Simulation summary

the gas-phase dissociative ionization e⁻ + SiMeCl3 → SiCl3 + CH3⁺ + 2 e⁻ was studied in r2SCAN-D4//ωB97X-D3(BJ) (remark: not checked against measurements), where its thermochemical reaction threshold ΔE(0 K) equals 13.82 eV.